Computed values

Task: estimate the r2SCAN result for Ag2BeSiS4 (space group Pc).
Answer: bulk modulus K 73 GPa

Q: What does r2SCAN give for Ti3Co2Ga3 (space group P4/mmm)?
A: The bulk modulus K is 136 GPa.

Q: What does r2SCAN give for tetragonal In1 Ni6 Si1 (space group P4/mmm, no. 123)?
A: The bulk modulus K is 199 GPa.

Task: estimate the r²SCAN+rVV10 result for monoclinic S3 Sb4 Se3 (space group P2_1/m, no. 11).
Answer: bulk modulus K 27 GPa

Task: estimate the r2SCAN result for orthorhombic N2 Ti1 W1 (space group Pnma, no. 62).
Answer: bulk modulus K 316 GPa

Task: estimate the r²SCAN+rVV10 result for orthorhombic Cd4 Cu8 Os1 Se8 Sn3 Te8 (space group Imm2, no. 44).
Answer: bulk modulus K 59 GPa

Q: What does r2SCAN give for cubic Cd1 Lu2 O4 (space group Fd-3m, no. 227)?
A: The bulk modulus K is 138 GPa.

Task: estimate the r²SCAN+rVV10 result for tetragonal Ag2 K1 P1 S4 (space group I-42m, no. 121).
Answer: bulk modulus K 45 GPa